First-principles data

Dy₃GaO₆ [No. 36] / a learned potential, on slabs that it relaxed and DFT didn't / mean surface energy of the equilibrium shape, from slabs that a learned potential relaxed and DFT didn't: 1.28 J/m² / share of the equilibrium shape on its main form of face, from slabs that a learned potential relaxed and DFT didn't: 45 % / flatness of the equilibrium shape, from slabs that a learned potential relaxed and DFT didn't: 1.16 / elongation of the equilibrium shape, from slabs that a learned potential relaxed and DFT didn't: 1.2 / sphericity of the equilibrium shape, from slabs that a learned potential relaxed and DFT didn't: 0.91
Zr₂TiN [No. 71] / a learned potential, on slabs that it relaxed and DFT didn't / mean surface energy of the equilibrium shape, from slabs that a learned potential relaxed and DFT didn't: 2.25 J/m² / share of the equilibrium shape on its main form of face, from slabs that a learned potential relaxed and DFT didn't: 34 % / flatness of the equilibrium shape, from slabs that a learned potential relaxed and DFT didn't: 1.09 / elongation of the equilibrium shape, from slabs that a learned potential relaxed and DFT didn't: 1.03 / sphericity of the equilibrium shape, from slabs that a learned potential relaxed and DFT didn't: 0.93
Sr₂SiTe₂S₂ [No. 11] / a learned potential, on slabs that it relaxed and DFT didn't / mean surface energy of the equilibrium shape, from slabs that a learned potential relaxed and DFT didn't: 0.40 J/m² / share of the equilibrium shape on its main form of face, from slabs that a learned potential relaxed and DFT didn't: 36 % / flatness of the equilibrium shape, from slabs that a learned potential relaxed and DFT didn't: 1.3 / elongation of the equilibrium shape, from slabs that a learned potential relaxed and DFT didn't: 1.02 / sphericity of the equilibrium shape, from slabs that a learned potential relaxed and DFT didn't: 0.86
ZnMn₂Se₄ [No. 227] / a learned potential, on slabs that it relaxed and DFT didn't / mean surface energy of the equilibrium shape, from slabs that a learned potential relaxed and DFT didn't: 0.57 J/m² / share of the equilibrium shape on its main form of face, from slabs that a learned potential relaxed and DFT didn't: 27 % / flatness of the equilibrium shape, from slabs that a learned potential relaxed and DFT didn't: 1 / elongation of the equilibrium shape, from slabs that a learned potential relaxed and DFT didn't: 1 / sphericity of the equilibrium shape, from slabs that a learned potential relaxed and DFT didn't: 0.98